Calculated properties

We ran DFT-r2SCAN on tetragonal Ba-Al compound BaAl₁₁ in I4₁/amd, No. 141 and found that its states at the Fermi level is 0.44 per eV per atom.
When tetragonal SrPdCuSb₂ (strontium palladium copper antimonide) in P4/nmm, No. 129 is calculated with DFT-r2SCAN, the states at the Fermi level is 0.38 per eV per atom.